Task: estimate the HISS result for Au6Sn3Bi(100) (Cmc21, No. 36) (9.3 Å thick layer).
Answer: near-Fermi-level density of states (DOS, window half-width ≈ 0.2 eV) 0.269 states/eV per atom

Task: estimate the PBEsol result for FeNi5(110) (P4/mmm, No. 123) (3.5 Å thick layer).
Answer: magnetic moment 1.06 μ_B/atom

Task: estimate the HSE06 result for PdPt5Cu4 (P2/m, No. 10).
Answer: E_mix (ref. Pt3Cu2 and Pd3Cu2, both R-3m) -17.62 meV atom⁻¹

Q: What does WC give for CoRhAs2(010) (P21/m, No. 11) (5.3 Å thick layer) (remark: doubtful)?
A: The near-Fermi-level density of states (DOS, window half-width ≈ 0.2 eV) is 0.692 states/eV per atom.